DFT-r2SCAN run on Al on the W site at the coincidence interface between tetragonal WSi2(110) and Ti-terminated TiN(111), solute on the most open W site, one per 0.71 nm², 4:9 cell match, 0.2° rotation, TiN strain 1.2% and 0.4% (remark: not checked against measurements; an idealized interface, with no sites tried inside the TiN) finished: segregation energy relative to a substitutional site in bulk WSi2 (negative = favorable segregation) = -2.24 eV
DFT-r2SCAN run on Ni substituting for W at the (112)[1-10] symmetric tilt grain boundary in C11b WSi2, one solute atom per 0.82 nm² (remark: not checked against measurements) finished: segregation energy at the most stable site, relative to a substitutional site in bulk WSi2 (negative = favorable segregation) = -0.63 eV